Computed values

Calculations on [Ti(C7H4O3)(OH)2(H2O)2]⁰(aq) (octahedral, singlet, ligand bound by 1 carboxyl O and 1 phenolic O; ligand, in any protonation state: salicylate) with B3LYP-D4/C-PCM with 12 explicit outer waters yield a mean bond length from Ti to the ligand's phenolic O of 1.946 Å, a mean bond length from Ti to the ligand's carboxyl O of 1.954 Å, a mean bond length from Ti to hydroxide of 1.832 Å, a mean bond length from Ti to water of 2.185 Å, a number of hydrogen bonds donated to the outer waters of 6 and a number of hydrogen bonds accepted from the outer waters of 4.